VNi3, (10-10) surface slab, about 8 Å thick, with Pd for the outermost Ni; BEEF-vdW; work function 5.08 eV
H6PNO4 (I-42d), Si substituting for P, 1 in 4; hybrid DFT (HSE06) (remark: doubtful: the cell's symmetry or starting geometry may have kept it from a lower structure); calculated widest gap near the Fermi level 5.886 eV; calculated gap between filled and empty levels 1.088 eV; largest spin moment on one atom 0.224 μB; vs measured: undoped H6PNO4 (I-42d): optical gap 6.8 eV (approximate one-photon absorption edge)
orthorhombic VW3Ir4 (Imm2); DFT (r2SCAN); density of states within about 0.4 eV of the Fermi level 0.658 states/eV per atom
tetragonal Tl6SI4 (P4/mnc), In_Tl (site 1 of 2), 1 in 24; DFT-PBEsol; substitution energy 0.26 eV